First-principles data

crystal	case	method	remark	Bader atomic charge q(C) in the electronic ground state [e]	atoms-in-molecules (AIM) charge on C with the core vacancy present and its charge counted [e]	screening electrons gained by the adsorbate with the core hole (Bader count, which overstates charge transfer)	spread of initial-state C 1s binding-energy shifts over like sites (maximum minus minimum) [eV]
α-cristobalite SiO2(101) with 4.9 single silanols per nm²	C atom (bonded to H, 2 C and Sc; C-C 1.41 Å, C-Sc 2.49 Å; one of 10 alike) of intact adsorbed ScCp3, coverage 0.61 per nm²	r2SCAN on r2SCAN+rVV10 geometries	partly dissociated, with a bond stretched by over 18%	-0.20	-1.30	0.06	0.24